Computed values

Compound & Symmetry & Case & Method & Remark & Result & experimental value \\
\hline
tetragonal Zr₄PtCu & P4/mmm & neutral Zr vacancy (14-fold site), 24 atoms per supercell & r2SCAN+SOC & - & electronic DOS in a window of about ±0.4 eV centered on the Fermi energy 0.831 states/eV per atom & - \\
trigonal NiBiTe & P3m1 & - & SevenNet-l3i5 (machine-learned potential) & - & wavenumber of the lowest-lying optical phonon at the Brillouin zone centre (negative if imaginary) 72.00 cm^-1 & - \\
monoclinic K₂MgZrSeS₃ & Pm & - & DFT (r2SCAN) & - & atomic volume 23.9 Å³ per atom & - \\
monoclinic Rb₄Na₂BiAs & C2/m & - & hybrid DFT (HSE06) & - & calculated energy band gap 0.48 eV & - \\
Cr3CAs & Cmcm & (110) surface, 11.2 Å film & DFT (PBEsol) & not the ground state; doubtful & specific surface energy 2.12 J m-2 & - \\
MgLaPd4In2 & R-3m & Cd substituting for Mg, 1 in 4 & DFT (PBEsol) & - & electronic DOS in a window of about ±0.4 eV centered on the Fermi energy 0.506 states/eV per atom & - \\
TaWSi & Pnma & Nb substituting for Ta, 1 in 8 & MS0 & doubtful: it includes the strain energy of another functional's geometry & ΔE_sub -0.25 eV & - \\
(100) orthorhombic ZrNb₂VN₄ surface & Imm2 & 7.4 Å thick film & r2SCAN+SOC & doubtful: it includes the strain energy of another functional's geometry & specific surface energy 2.65 J m-2 & - \\
Mo3Se4 & R-3 & Cd substituting for Mo, 1 in 12 & DFT (PBEsol) & - & ΔE_sub 1.88 eV & - \\
(001) monoclinic Au₅Zn₂ surface & C2/c & 11.0 Å thick film & PET-OMAD-S (machine-learned potential) & - & specific surface energy 1.05 J m-2 & - \\
SrCaAuAl & Amm2 & (010) surface, 8.7 Å film & GAM & doubtful: it includes the strain energy of another functional's geometry & specific surface energy 0.64 J m-2 & - \\
rhombohedral Cd₃ZnS₄ & R3m & - & DFT (r2SCAN) & - & calculated smallest valence-to-conduction band gap at the same k-point 1.645 eV & - \\
tetragonal Pd₅CuAs & P4/mmm & neutral Pd vacancy (11-fold site), 28-atom supercell, referenced to the pure elements & AM05 & doubtful: it includes the strain energy of another functional's geometry & ΔEf 1.36 eV & - \\
Nb9Te4Se2 & C2/m & - & rev-vdW-DF2 & - & formation enthalpy -0.43 eV atom⁻¹ & - \\
monoclinic CdSbSe₂I & C2/m & - & PET-OMAD-S (machine-learned potential) & - & formation enthalpy -0.45 eV atom⁻¹ & - \\
Ag2CrGaO4 & C2/m & - & DFT (PBEsol) & - & largest on-site spin moment 2.427 μ_B & - \\
(110) tetragonal Ti₂FePtSb₂ surface & I4̄2d & 8.5 Å thick film & DFT (r2SCAN) & - & specific surface energy 1.69 J m-2 & - \\
MgTiIrAl & F-43m & (110) surface, 8.8 Å film & DFT (PBEsol) & - & specific surface energy 1.89 J m-2 & - \\
hexagonal CaAgBi & P6₃mc & - & r2SCAN+D4 & - & atomic volume 26.3 Å³ per atom & - \\
SnZrS3 & Pnma & (010) surface, 5.5 Å film & HISS & - & electron affinity 3.89 eV & - \\
tetragonal WPt₉Cu₂ & P4/mmm & neutral Pt vacancy (site 1 of 4), 48 atoms per supercell & BEEF-vdW & - & electronic DOS in a window of about ±0.4 eV centered on the Fermi energy 0.916 states/eV per atom & - \\
cubic trihafnium tetranitride & I4̄3d & Hf-site W, site fraction 1/12 & mBJ & - & calculated largest eigenvalue gap in the neighborhood of the Fermi level 1.071 eV; calculated E_gap (HOMO-LUMO) 0.204 eV & undoped Hf3N4 (cubic Th3P4 type, I-43d): band gap 1.8 eV (nearly direct; spectroscopy combined with theory, soft X-ray spectroscopy) \\
(100) orthorhombic La₂Rh₂Pd surface & Immm & 9.1 Å thick film & vdW-DF2 & - & workfunction 3.47 eV & - \\
(110) tetragonal CdSn₃Se₄ surface & P4/mmm & 5.9 Å thick film & hybrid DFT (HSE06) & - & calculated smallest valence-to-conduction band gap at the same k-point 1.341 eV & - \\
orthorhombic Ba₂Sc₂Cu₂TeSe₅ & Amm2 & - & DFT (r2SCAN) & - & average electron effective mass 0.72 mₑ & - \\
B2 PdAl & - & Pd-site Ga, with 25% gallium & DFT (LDA) & - & electronic DOS in a window of about ±0.4 eV centered on the Fermi energy 0.276 states/eV per atom & - \\
triclinic Sc₅GeSe₅ & P1̄ & - & MGGAC & - & electronic DOS in a window of about ±0.4 eV centered on the Fermi energy 0.240 states/eV per atom & - \\
(010) fergusonite gadolinium orthoniobate surface & - & 11.0 Å thick film & DFT (PBEsol) & - & ⟨dNN⟩ 1.931 Å; geometric slab thickness excluding atomic radii 10.17 Å; shortest interatomic distance 1.831 Å & - \\
(100) tetragonal TiGeO₄ surface & I4̄m2 & 7.4 Å thick film & MACE-MPA-0 (machine-learned potential) & - & specific surface energy 0.69 J m-2 & - \\
(100) tetragonal HfNi₂B₂ surface & I4/mmm & 8.5 Å thick film & hybrid DFT (HSE06) & - & electronic DOS in a window of about ±0.2 eV centered on the Fermi energy 0.497 states/eV per atom & - \\
rhombohedral Te₂Se & R3m & ultrathin sheet, layer count 4 & vdW-DF-C09 & doubtful & workfunction 5.85 eV & - \\
rhombohedral Au₅Sn & R32 & - & SOGGA & - & electronic DOS in a window of about ±0.4 eV centered on the Fermi energy 0.286 states/eV per atom & - \\